Calculated properties

Compound	System	Theory	Remark	Result
Si(110) surface with its remaining dangling bonds terminated by H	reaction Sb(CH3)3(g) → Sb(CH3)2* + CH3* (dissociative adsorption) at two bonded surface atoms (bare Si and bare Si), cell cross-section 1.25 nm² parallel to the surface	HSE06-D3(BJ)//r²SCAN+rVV10 with a ωB97M-V cluster correction	not checked against measurements	reactant adsorption energy (negative if bound) -1.42 eV; reaction energy relative to the separated reactants -2.75 eV
OH-terminated α-cristobalite SiO$_{2}$(101), 4.9 single SiOH/nm²	reaction O-Co(C5H5)* + H2O → O-Co(OH)* + CpH (co-reactant's ligand exchange; following O-H* + CoCp2 → O-Co(C5H5)* + CpH; the grafted Co is bonded to one O and one OH of the surface), cell cross-section 1.63 nm² parallel to the surface	rev-vdW-DF2//r²SCAN+rVV10	not checked against measurements; its electronic state is in doubt; the reference surface isn't in its lowest form; the reference surface relaxed to a lower form	reactant adsorption energy (negative if bound) -1.30 eV